Crystal  Space group  Functional  Product of λ and the phonons' mean square energy in r2SCAN, with any correction for spin-orbit coupling [meV²]  Logarithmic mean energy of the phonons that couple [meV]
tetragonal NiZnAl₄  #141  r2SCAN  278  24.6